## orthorhombic HfZr2TiO8 (space group Cmm2), neutral antisite titanium on the zirconium sublattice (site 1 of 2), calculated in a cell of 24 atoms
DFT (PBE) results
mean outward displacement of first-shell atoms from the defect site: -0.080 Å
maximum host-atom displacement Δr_max: 0.192 Å

## hexagonal ZrWN2(11-20) slab (space group P-6m2), 5.5-Å-thick slab
DFT (PBE) results
workfunction: 2.79 eV